Zn (0001) on a ZrSe2 (0001) substrate / r2SCAN+rVV10 (remark: this method failed a lab check: work of separation) / work of separation 0.57 J/m^2
LuPd (100) on a CaTa4O11 (11-22) substrate / r2SCAN+rVV10 (remark: this method failed a lab check: work of separation) / work of separation 2.47 J/m^2
F-43m ZnTe(110) on I-42d CuGaTe2(110) / r2SCAN+rVV10 / work of separation 0.91 J/m^2 / min. cross-interface atomic distance 2.54 Å / potential energy step across the interfacial dipole layer -0.04 eV
P4/nmm HfSiS(001) on I4/mmm Rb2HgO2(001) / r2SCAN+rVV10 (remark: this method failed a lab check: work of separation) / work of separation 0.29 J/m^2
InP (111)B on a rhombohedral MoS2 (0001) substrate / r2SCAN+rVV10 / work of separation 0.35 J/m^2 / smallest cross-interface atomic separation 2.62 Å / dipole potential step across the interface 0.23 eV
BaMoO4 (001) on a Bi2TeO5 (100) substrate / r2SCAN+rVV10 / work of separation 0.52 J/m^2 / smallest cross-interface atomic separation 2.73 Å / dipole potential step across the interface 0.26 eV
Pm-3m MgAg(100) on Fm-3m PaAs(100) / r2SCAN+rVV10 / work of separation 1.52 J/m^2 / smallest cross-interface atomic separation 2.60 Å / contact potential difference Φ(MgAg) − Φ(PaAs) 0.80 eV
MgTe2O5 (110) on a ZnIn2Te4 (100) substrate / r2SCAN+rVV10 / work of separation 0.36 J/m^2 / smallest cross-interface atomic separation 2.04 Å / dipole potential step across the interface -0.60 eV
Y2MoO6 (100) on a NaErS2 (10-14) substrate / r2SCAN+rVV10 / work of separation 0.92 J/m^2 / smallest cross-interface atomic separation 2.25 Å / dipole potential step across the interface -0.06 eV
Pd4S (110) on a Ca3V2O8 (100) substrate / r2SCAN+rVV10 (remark: this method failed a lab check: work of separation) / work of separation 1.23 J/m^2
Pd (111) on a PtCoO2 (0001) substrate / r2SCAN+rVV10 / work of separation 5.12 J/m^2 / smallest cross-interface atomic separation 2.75 Å / contact potential difference Φ(Pd) − Φ(PtCoO2) -0.02 eV
ZnF2 (110) on a GaP (110) substrate / r2SCAN+rVV10 / work of separation 1.00 J/m^2 / smallest cross-interface atomic separation 1.88 Å / dipole potential step across the interface 0.65 eV
Mg3BN3 (10-10) on a SrV2O6 (101) substrate / r2SCAN+rVV10 / work of separation 1.16 J/m^2 / smallest cross-interface atomic separation 1.98 Å / dipole potential step across the interface -0.11 eV
In4Se3 (100) on a Ge2Sb2Te5 (0001) substrate / r2SCAN+rVV10 / work of separation 0.43 J/m^2 / smallest cross-interface atomic separation 2.91 Å / dipole potential step across the interface 0.35 eV
Ba3P14 (011) on a Cu2MgSiSe4 (010) substrate / r2SCAN+rVV10 / work of separation 0.36 J/m^2 / smallest cross-interface atomic separation 2.20 Å / dipole potential step across the interface -0.29 eV
Sb2S3 (100) on a Ba2NF (10-14) substrate / r2SCAN+rVV10 / work of separation 0.75 J/m^2 / smallest cross-interface atomic separation 1.96 Å / dipole potential step across the interface 1.89 eV
Pd (111)–HfO2 (210) (polar orthorhombic hafnia structure) interface / r2SCAN+rVV10 (remark: this method failed a lab check: a work of adhesion's change between two substrates) / work of separation 1.49 J/m^2 / adhesion energy W_ad (capped at twice the metal's surface energy) 1.49 J/m^2 / equilibrium contact angle 102 °
HfSiO4 (100) on a SrIn2O4 (100) substrate / r2SCAN+rVV10 / work of separation 1.80 J/m^2 / smallest cross-interface atomic separation 2.12 Å / dipole potential step across the interface 1.41 eV
MgH2 (110) on a LuNiSb (110) substrate / r2SCAN+rVV10 / work of separation 1.53 J/m^2 / smallest cross-interface atomic separation 1.60 Å / dipole potential step across the interface -0.11 eV
CaF2 (111) on a CaSO4 (001) substrate / r2SCAN+rVV10 / work of separation 0.56 J/m^2 / smallest cross-interface atomic separation 2.23 Å / dipole potential step across the interface -0.59 eV
LiPb (10-11) on a TiC (100) substrate / r2SCAN+rVV10 / work of separation 1.37 J/m^2 / smallest cross-interface atomic separation 2.13 Å / contact potential difference Φ(LiPb) − Φ(TiC) -1.89 eV
TiAl (101)–SnO2 (101) (rutile structure) interface / r2SCAN+rVV10 (remark: the interface didn't stay intact; this method failed its lab check) / work of separation 4.77 J/m^2 / adhesion energy W_ad (capped at twice the metal's surface energy) 4.09 J/m^2 / equilibrium contact angle 0 °
ScSi (111) on a ScAl3N4 (010) [wurtzite (11-20)] substrate / r2SCAN+rVV10 (remark: this method failed a lab check: work of separation) / work of separation 1.77 J/m^2
P4/mbm Nb3Si2(111) on R-3m Sb2Te3(0001) / r2SCAN+rVV10 (remark: this method failed a lab check: work of separation) / work of separation 2.03 J/m^2